Simulation summary

Compound & Symmetry & Case & Theory & Remark & Result \\
\hline
In$_2$GaAs$_2$Sb & P3m1 & - & PBE & doubtful: it includes the strain energy of another functional's geometry & ΔE$_f$ -0.17 eV/atom \\
ordered Ga$_{0.75}$Al$_{0.25}$P$_{0.5}$Sb$_{0.25}$As$_{0.25}$ & Pm & superlattice with 2/2 periodicity & PET-OMat-S (machine-learned potential) & - & K$_0$ 62 GPa \\
ordered Hf$_{0.5}$Ti$_{0.5}$NbCN & P3m1 & superlattice with 1/1 periodicity & PET-OMAD-S (machine-learned potential) & - & ΔE$_f$ -1.17 eV/atom \\
HfGeSi2O8 & Pmm2 & 2 + 2 superlattice & MACE-MPA-0 (machine-learned potential) & - & atomic volume 9.6 Å3/atom \\
Mn$_2$Fe$_2$CoNi & P4mm & superlattice with 1/1 periodicity & PBEsol & doubtful & DOS within ~0.4 eV of E$_F$ 1.286 states/eV per atom; max. atomic spin moment m$_s$ 2.782 μB \\
CdSiSeTe$_2$ & - & atomically thin sheet, 2L, parallel, top-layer Te over bottom-layer Si & LDA & doubtful & work function 4.86 eV \\
CoNiAsP & P$\bar{3}$m1 & superlattice with 4/4 periodicity & PBEsol & doubtful: it includes the strain energy of another functional's geometry & ΔE$_f$ -0.41 eV/atom \\
Ru4Ir2CoNi & Pmmn & 2 + 2 superlattice & PBE & - & ΔE$_f$ 0.07 eV/atom \\
TaS2 & - & sheet, two layers, turned 180°, S over a hollow & PBE+D3(BJ) & - & work function 5.93 eV \\
MgZnPI & Pm & superlattice with 1/1 periodicity & PBEsol & - & mean nearest-neighbour (NN) separation for zinc 2.282 Å; mean nearest-neighbour (NN) separation for magnesium 2.445 Å \\
CoNiPd & P3m1 & - & PET-OMat-S (machine-learned potential) & - & isotropic shear modulus μ (Hill approximation) 81.39 GPa; VRH-averaged elastic modulus E 212.5 GPa; elastic constant C$_{11}$ 314.4 GPa; elastic constant C$_{12}$ 131.7 GPa; elastic constant C$_{13}$ 102.4 GPa; elastic constant C$_{33}$ 333.8 GPa \\
Pb2Sn2S2TeSe & Pm & 1 + 1 superlattice & PBEsol & - & mean bond length at the Te site for 6-fold coordination 3.115 Å; mean bond length at the Se site for 6-fold coordination 3.052 Å \\
Cd2AsBr & - & isolated sheet, two layers, parallel, Cd over Cd & HSE06 & doubtful & valence band maximum below the vacuum level 4.88 eV \\
MgGeAsP & P$\bar{4}$ & superlattice with 2/2 periodicity & r²SCAN & - & reciprocal of the direction-averaged inverse hole effective mass 0.249 m_e \\
ordered Sn$_{0.5}$Ge$_{0.5}$Se$_{0.5}$S$_{0.5}$ & Cm & superlattice with 4/4 periodicity & PBE0@PBE & doubtful: the k-points may have missed a band edge, or a crossing of bands & calculated energy gap 0.84 eV \\
In2GaAlAs2P2 & Pmm2 & 2 + 2 superlattice & PBE+D3 & - & reciprocal of the direction-averaged inverse hole effective mass 0.153 m_e \\
CoPd & R$\bar{3}$m & superlattice with 2/2 periodicity & PET-OMat-S (machine-learned potential) & - & atomic volume 13.3 Å3/atom \\
ordered PbHf$_{0.5}$Ti$_{0.5}$N$_2$ & Cm & superlattice with 1/1 periodicity & PET-OMat-S (machine-learned potential) & - & ΔE$_f$ -0.70 eV/atom \\
Hf$_5$Nb & Cm & - & MS2 & doubtful: it includes the strain energy of another functional's geometry & ΔE$_f$ 0.10 eV/atom \\
MoGeSi & Cmcm & - & r²SCAN & - & DOS within ~0.4 eV of E$_F$ 0.129 states/eV per atom \\
MoSeTe & - & sheet, two layers, turned 180°, Te over Se & HSE06@PBE & - & calculated direct gap E$_g$,dir 1.401 eV \\
ordered TiTa$_{0.5}$Nb$_{0.5}$Ru$_2$ & P4/mmm & superlattice with 1/1 periodicity & MACE-MPA-0 (machine-learned potential) & - & isotropic shear modulus μ (Hill approximation) 65.36 GPa; VRH-averaged elastic modulus E 178.1 GPa; elastic constant C$_{11}$ 346.6 GPa; elastic constant C$_{12}$ 129.1 GPa; elastic constant C$_{13}$ 178.7 GPa; elastic constant C$_{33}$ 277.7 GPa \\
TiPtSiGe & Pm & superlattice with 1/1 periodicity & optB88-vdW & - & atomic volume 16.5 Å3/atom \\
silicon diselenide (SiSe$_2$) & I$\bar{4}$2d & - & PBEsol & - & effective mass of electrons 0.51 m_e \\